At the r²SCAN with HSE06's shift level, amorphous Si36C22N15H27 (at.%, density 2.578 g/cm³) (remark: a learned potential made the glass; this method failed a lab check: refractive index) shows a n(633 nm) of 2.281.

At the r²SCAN with HSE06's shift level, amorphous Si68B17La15 oxynitride with 60% N (remark: a learned potential made the glass) shows a n(633 nm) of 1.906.

At the r²SCAN with HSE06's shift level, amorphous H50Si20C15N15 at 2.166 g/cm³ (remark: a learned potential made the glass; this method failed a lab check: refractive index) shows a n(633 nm) of 2.058.

At the r²SCAN with HSE06's shift level, amorphous Si36C27H27O10 at 2.453 g/cm³ (remark: a learned potential made the glass; this method failed a lab check: refractive index) shows a n(633 nm) of 2.226.